Pt6WMoGe8 in R3; MACE-MPA-0 (machine-learned potential); volume: 16 A^3/atom